DFT results

PBE0@PBE gives the (11-20) face of AlBN2 in #156 (7.2 Å thick layer) a theoretical minimum direct band gap of 4.394 eV.
r2SCAN+rVV10 gives a nanosheet of TiSnS4 in #8 (N = 3 layers) (remark: doubtful) a conduction band minimum below the vacuum level of 6.42 eV.